First-principles data

At the RPBE on rescaled r²SCAN geometries level, a free-standing wire, 0.77 nm across and running along [110], of Ru₂Al₃ (space group I4/mmm, no. 139) (15 atoms per unit cell, composition Al₉Ru₆) (remark: not checked against measurements) shows an excess energy with respect to bulk at 0 K of 0.865 eV atom⁻¹ and an excess energy per unit nominal surface area at 0 K of 1.93 J m-2.